First-principles data

DFT (r2SCAN) gives a neutral vacancy on the Al sublattice in purple gold (Fm-3m) (Al chemical potential set to that of the pure element) (remark: not checked against measurements) a defect formation energy of 1.92 eV.
ωB97M-V//ωB97X-D3(BJ) gives the gas-phase electron-impact dissociative ionization e + O₂CH → CO₂⁺ + H + 2e (parent molecule: the neutral radical of the formato ligand) (remark: not checked against measurements) a thermochemical threshold energy at 0 K of 13.13 eV.